Simulation summary

Task: estimate the RPA@r2SCAN result for CuPbH6 (R-3m).
Answer: heat of formation 0.62 eV per atom